Calculations on [Sn(C6H6O7)(OH)2(H2O)2](aq) (distorted octahedral, singlet, ligand bound by 1 alcohol O and 1 carboxyl O, protonated at carboxyl O ×2; ligand, in any protonation state: citrate) with ωB97M-V/SMD//B3LYP-D4 with no outer waters yield a HOMO energy of -10.057 eV, a LUMO energy (may be a diffuse state) of 0.230 eV, a continuum solvation energy of -233.0 kJ/mol and a dipole moment of 15.68 D.

With ωB97M-V/SMD//B3LYP-D4 with no outer waters, we obtain for the dication [Cr(NH3)(OH)(H2O)4]²⁺ in water (octahedral coordination, spin quartet) a HOMO energy of -10.259 eV, a LUMO energy (may be a diffuse state) of 0.303 eV, a continuum solvation energy of -942.2 kJ/mol and a dipole moment (about the center of mass) of 6.39 D.

Calculations on [MoOF(OH)2(H2O)2](aq) (distorted O_h, 2S+1 = 2) with ωB97M-V/SMD//B3LYP-D4 with no outer waters yield a HOMO energy of -8.904 eV, a LUMO energy (may be a diffuse state) of 0.160 eV, a continuum solvation energy of -158.9 kJ/mol and a dipole moment of 11.26 D.

With ωB97M-V/SMD//B3LYP-D4 with no outer waters, we obtain for aqueous [In(NH2OH)(H2O)5]³⁺ (octahedral, singlet, ligand bound by 1 O on N, protonated at amine N; ligand, in any protonation state: hydroxylamine) a HOMO energy of -11.389 eV, a LUMO energy (may be a diffuse state) of -0.187 eV, a continuum solvation energy of -1912.0 kJ/mol and a dipole moment (about the center of mass) of 9.99 D.

With ωB97M-V/SMD//B3LYP-D4 with no outer waters, we obtain for [Fe(CN)2(H2O)4](aq) (octahedral, quintet, ligand bound by 2 C; ligand, in any protonation state: cyanide) a HOMO energy of -8.646 eV, a LUMO energy (may be a diffuse state) of 0.676 eV, a continuum solvation energy of -161.3 kJ/mol and a dipole moment of 3.47 D.

With ωB97M-V/SMD//B3LYP-D4 with no outer waters, we obtain for [Ru(C2H4N4)(H2O)5]³⁺(aq) (octahedral, doublet, ligand bound by 1 ring N, protonated at ring N; ligand, in any protonation state: 3-amino-1,2,4-triazole) a HOMO energy of -9.379 eV, a LUMO energy (may be a diffuse state) of -1.816 eV, a continuum solvation energy of -1779.5 kJ/mol and a dipole moment (about the center of mass) of 8.91 D.

Calculations on [In(C2H4N4)(H2O)5]³⁺(aq) (octahedral, singlet, ligand bound by 1 ring N, protonated at ring N; ligand, in any protonation state: 3-amino-1,2,4-triazole) with ωB97M-V/SMD//B3LYP-D4 with no outer waters yield a HOMO energy of -9.448 eV, a LUMO energy (may be a diffuse state) of -0.087 eV, a continuum solvation energy of -1769.3 kJ/mol and a dipole moment (about the center of mass) of 8.40 D.

With ωB97M-V/SMD//B3LYP-D4 with no outer waters, we obtain for aqueous [Ge(C2O4)(OH)4]²⁻ (octahedral, singlet, ligand bound by 2 carboxyl O; ligand, in any protonation state: oxalate) a HOMO energy of -9.848 eV, a LUMO energy (may be a diffuse state) of 0.848 eV, a continuum solvation energy of -823.4 kJ/mol and a dipole moment (about the center of mass) of 8.34 D.

With ωB97M-V/SMD//B3LYP-D4 with no outer waters, we obtain for [Ga(NH3)4(H2O)2]³⁺(aq) (octahedral coordination, spin singlet) a HOMO energy of -12.069 eV, a LUMO energy (may be a diffuse state) of 0.204 eV, a continuum solvation energy of -1860.0 kJ/mol and a dipole moment (about the center of mass) of 0.04 D.

Calculations on the dication [Co(H2O)6]²⁺ in water (octahedral coordination, spin quartet) with ωB97M-V/SMD//B3LYP-D4 with no outer waters yield a HOMO energy of -10.672 eV, a LUMO energy (may be a diffuse state) of 0.311 eV, a continuum solvation energy of -928.8 kJ/mol and a dipole moment (about the center of mass) of 8.37 D.

With ωB97M-V/SMD//B3LYP-D4 with no outer waters, we obtain for [Ga(H2PO4)2(H2O)4]+ (solvent: water) (octahedral, singlet, ligand bound by 2 phosphoryl O, protonated at phosphoryl O ×4; ligand, in any protonation state: phosphate) a HOMO energy of -11.107 eV, a LUMO energy (may be a diffuse state) of 0.317 eV, a continuum solvation energy of -448.8 kJ/mol and a dipole moment (about the center of mass) of 22.71 D.

Calculations on the dication [Ni(C6H5N3)(H2O)5]²⁺ in water (octahedral, triplet, ligand bound by 1 ring N, protonated at ring N; ligand, in any protonation state: benzotriazole) with ωB97M-V/SMD//B3LYP-D4 with no outer waters yield a HOMO energy of -9.302 eV, a LUMO energy (may be a diffuse state) of 0.203 eV, a continuum solvation energy of -815.1 kJ/mol and a dipole moment (about the center of mass) of 10.68 D.

Calculations on aqueous [Co(NO3)2(H2O)3] (distorted pentagonal bipyramidal, quartet, ligand bound by 4 O; ligand, in any protonation state: nitrate) with ωB97M-V/SMD//B3LYP-D4 with no outer waters yield a HOMO energy of -10.333 eV, a LUMO energy (may be a diffuse state) of 0.577 eV, a continuum solvation energy of -171.1 kJ/mol and a dipole moment of 14.01 D.

Calculations on aqueous [VO(OH)(H2O)4]²⁺ (octahedral, singlet) with ωB97M-V/SMD//B3LYP-D4 with no outer waters yield a HOMO energy of -12.724 eV, a LUMO energy (may be a diffuse state) of -2.077 eV, a continuum solvation energy of -1033.7 kJ/mol and a dipole moment (about the center of mass) of 13.59 D.

With ωB97M-V/SMD//B3LYP-D4 with no outer waters, we obtain for the aqueous species C4H6O4 (singlet, protonated at carboxyl O ×2; ligand, in any protonation state: succinate) a HOMO energy of -10.773 eV, a LUMO energy (may be a diffuse state) of 0.900 eV, a continuum solvation energy of -56.7 kJ/mol and a dipole moment of 3.19 D.

Calculations on aqueous [Ni(H3SiO4)(OH)(H2O)4] (octahedral, triplet, ligand bound by 1 O, protonated at O ×3; ligand, in any protonation state: silicate) with ωB97M-V/SMD//B3LYP-D4 with no outer waters yield a HOMO energy of -9.468 eV, a LUMO energy (may be a diffuse state) of 0.507 eV, a continuum solvation energy of -203.8 kJ/mol and a dipole moment of 12.01 D.